First-principles data

* BaBiCu (P6̄m2): AM05 density of states N(E) averaged over approximately E_F ± 0.4 eV 0.350 states/eV per atom
* F₆HgNa₃ (R3), Au at the Hg position, 1/4 substitution: r²SCAN (remark: doubtful: the average over energy may be far from the value at the Fermi level itself, and can even change the other way) density of states N(E) averaged over approximately E_F ± 0.4 eV 0.490 states/eV per atom
* C₄HfNbV₂ (R3m), Mn at the vanadium position (site 1 of 4), dopant: Mn, 8.33%: PBEsol density of states N(E) averaged over approximately E_F ± 0.4 eV 0.424 states/eV per atom, spin polarization near E_F 1.68 %, net magnetic moment of the simulation cell (spin only) 2.201 μ_B, max. atomic spin moment m_s 1.972 μ_B
* Hf4CuGa (P4/mcc): PBEsol density of states N(E) averaged over approximately E_F ± 0.4 eV 1.123 states/eV per atom
* CaScSe₂ (P4/nmm), neutral Se-site vacancy (next to 5 Ca and 1 Sc), 32-atom supercell: r²SCAN density of states N(E) averaged over approximately E_F ± 0.4 eV 0.411 states/eV per atom
* Cu₂Ga₃Sc (P6/mmm): PBEsol density of states N(E) averaged over approximately E_F ± 0.4 eV 0.303 states/eV per atom
* TaWSSe3 (P-6m2), Nb substituting for Ta, 1 in 6: LDA density of states N(E) averaged over approximately E_F ± 0.4 eV 0.398 states/eV per atom
* ordered Ba₀.₅Ca₀.₅Au (P4/mmm): MS-PBEl density of states N(E) averaged over approximately E_F ± 0.4 eV 0.643 states/eV per atom
* Ni8ZnSi2 (Immm): PBEsol density of states N(E) averaged over approximately E_F ± 0.4 eV 0.825 states/eV per atom, G_H 79.17 GPa, Hill Young's modulus E_H 210.7 GPa, Poisson's ratio from the Hill-averaged bulk and shear moduli 0.331, isotropic aggregate V_P 6.185 km s⁻¹, transverse acoustic velocity v_T in polycrystalline form 3.112 km s⁻¹
* AlPd₂Pt (Fmmm), neutral Pt-on-Al antisite, 32-atom supercell: HISS density of states N(E) averaged over approximately E_F ± 0.4 eV 0.439 states/eV per atom
* Nb₄Si₃Ta (C2/c), neutral Ta-on-Nb antisite, 32-atom supercell: SOGGA density of states N(E) averaged over approximately E_F ± 0.4 eV 0.556 states/eV per atom
* PdS₆Ta₂ (C2/m): OFR2 density of states N(E) averaged over approximately E_F ± 0.4 eV 0.117 states/eV per atom